Q: What does B2GP-PLYP-D3(BJ)//ωB97X-D3(BJ) give for gaseous RuF2Cl (name: chlorodifluororuthenium) (remark: not checked against measurements; spin-contaminated)?
A: The vertical electron affinity is 2.68 eV.

Q: What does ωB97M-V//ωB97X-D3(BJ) give for gaseous Hf(SH) (name: (sulfanyl)hafnium) (remark: not checked against measurements; the neutral has a lower form)?
A: The vertical electron affinity is 0.44 eV and the adiabatic electron affinity (the anion is rearranged) is 2.66 eV.

Q: What does B2GP-PLYP-D3(BJ)//ωB97X-D3(BJ) give for gaseous GeMeI (name: iodo(methyl)germanium) (remark: not checked against measurements; probably a little low, as the bonds to iodine come out too short)?
A: The vertical electron affinity is 1.04 eV and the anion vertical detachment energy is 1.32 eV.

Task: estimate the r2SCAN-D4//ωB97X-D3(BJ) result for gaseous C5F10O (name: perfluoro(3-methyl-2-butanone)) (remark: not checked against measurements).
Answer: vertical electron affinity 0.87 eV and anion vertical detachment energy 2.42 eV

Q: What does B2GP-PLYP-D3(BJ)//ωB97X-D3(BJ) give for gaseous [CuI]2 (name: copper monoiodide dimer) (remark: not checked against measurements; probably a little low, as the bonds to iodine come out too short)?
A: The vertical electron affinity is 0.60 eV and the anion vertical detachment energy (the anion is rearranged) is 2.23 eV.

Q: What does B2GP-PLYP-D3(BJ)//ωB97X-D3(BJ) give for gaseous GaOI (name: iodooxogallium) (remark: not checked against measurements; probably a little low, as the bonds to iodine come out too short)?
A: The vertical electron affinity is 0.81 eV and the anion vertical detachment energy is 2.68 eV.

Q: What does ωB97M-V//ωB97X-D3(BJ) give for gaseous NiClBr (name: bromochloronickel) (remark: not checked against measurements; not a one-electron transition, so may not be a spectrum's first strong band)?
A: The vertical electron affinity is 2.99 eV and the anion vertical detachment energy is 3.17 eV.

Q: What does PBE0-D3(BJ)//ωB97X-D3(BJ) give for gaseous GeClI2 (name: chlorodiiodogermyl radical) (remark: not checked against measurements; probably a little low, as the bonds to iodine come out too short)?
A: The vertical electron affinity is 2.90 eV and the anion vertical detachment energy is 3.99 eV.

Task: estimate the r2SCAN-D4//ωB97X-D3(BJ) result for gaseous CoI2 (name: cobalt diiodide) (remark: not checked against measurements; probably a little low, as the bonds to iodine come out too short).
Answer: vertical electron affinity 2.72 eV and anion vertical detachment energy 2.83 eV

Task: estimate the B2GP-PLYP-D3(BJ)//ωB97X-D3(BJ) result for gaseous SiI2 (name: diiodosilylene) (remark: not checked against measurements).
Answer: vertical electron affinity 1.45 eV, adiabatic electron affinity 1.74 eV and anion vertical detachment energy 1.80 eV

Q: What does CCSD(T)//ωB97X-D3(BJ) give for gaseous GaClI2 (name: chlorodiiodogallium) (remark: not checked against measurements; probably a little low, as the bonds to iodine come out too short)?
A: The vertical electron affinity is 0.73 eV and the anion vertical detachment energy is 3.00 eV.

Task: estimate the PBE0-D3(BJ)//ωB97X-D3(BJ) result for gaseous GeHI3 (name: triiodogermane) (remark: not checked against measurements; probably a little low, as the bonds to iodine come out too short).
Answer: vertical electron affinity 1.17 eV and anion vertical detachment energy 2.87 eV

Task: estimate the r2SCAN-D4//ωB97X-D3(BJ) result for gaseous CoCl2Br (name: bromodichlorocobalt) (remark: not checked against measurements; not a one-electron transition, so may not be a spectrum's first strong band).
Answer: vertical electron affinity 3.53 eV and anion vertical detachment energy 4.10 eV

Q: What does r2SCAN-D4//ωB97X-D3(BJ) give for gaseous SnFI3 (name: fluorotriiodotin) (remark: not checked against measurements; probably a little low, as the bonds to iodine come out too short)?
A: The vertical electron affinity is 1.75 eV and the anion vertical detachment energy is 3.22 eV.

Q: What does B2GP-PLYP-D3(BJ)//ωB97X-D3(BJ) give for gaseous Ta(O)H (name: hydridooxotantalum) (remark: not checked against measurements; a ground state's spin is unsure; spin-contaminated)?
A: The vertical electron affinity is 1.16 eV and the adiabatic electron affinity is 1.21 eV.

Q: What does B2GP-PLYP-D3(BJ)//ωB97X-D3(BJ) give for gaseous MnBr(CO)3 (name: bromotricarbonylmanganese) (remark: not checked against measurements; spin-contaminated)?
A: The vertical electron affinity is 1.19 eV, the adiabatic electron affinity is 1.46 eV and the anion vertical detachment energy is 1.69 eV.

Q: What does PBE0-D3(BJ)//ωB97X-D3(BJ) give for gaseous SiClBr2I (name: dibromochloroiodosilane) (remark: not checked against measurements)?
A: The vertical electron affinity is 0.32 eV, the adiabatic electron affinity is 1.48 eV and the anion vertical detachment energy is 2.85 eV.

Q: What does r2SCAN-D4//ωB97X-D3(BJ) give for gaseous RuCl (name: ruthenium monochloride) (remark: not checked against measurements; includes a large, rough spin-orbit shift; not a one-electron transition, so may not be a spectrum's first strong band)?
A: The vertical electron affinity is 1.46 eV and the anion vertical detachment energy is 1.61 eV.

Task: estimate the CCSD(T)//ωB97X-D3(BJ) result for gaseous Ir(NMe2) (name: (dimethylamido)iridium) (remark: not checked against measurements; spin-contaminated).
Answer: vertical electron affinity 0.90 eV

Task: estimate the PBE0-D3(BJ)//ωB97X-D3(BJ) result for gaseous IrO2I (name: iododioxoiridium) (remark: not checked against measurements; probably a little low, as the bonds to iodine come out too short).
Answer: vertical electron affinity 2.18 eV and anion vertical detachment energy 2.87 eV

Task: estimate the ωB97M-V//ωB97X-D3(BJ) result for gaseous O3 (name: ozone) (remark: not checked against measurements; spin-contaminated).
Answer: vertical electron affinity 2.16 eV and anion vertical detachment energy 2.54 eV

Task: estimate the ωB97M-V//ωB97X-D3(BJ) result for gaseous AlF2Br (name: bromodifluoroaluminium) (remark: not checked against measurements).
Answer: vertical electron affinity 0.16 eV, adiabatic electron affinity 1.07 eV and anion vertical detachment energy 2.28 eV

Q: What does ωB97M-V//ωB97X-D3(BJ) give for gaseous RuI2(CO) (name: carbonyldiiodoruthenium) (remark: not checked against measurements; probably a little low, as the bonds to iodine come out too short)?
A: The vertical electron affinity is 3.21 eV and the anion vertical detachment energy is 3.42 eV.

Task: estimate the r2SCAN-D4//ωB97X-D3(BJ) result for gaseous Mo(MeCp)(CO)2 (name: dicarbonyl(methylcyclopentadienyl)molybdenum) (remark: not checked against measurements).
Answer: vertical electron affinity 1.37 eV, adiabatic electron affinity 1.62 eV and anion vertical detachment energy 1.86 eV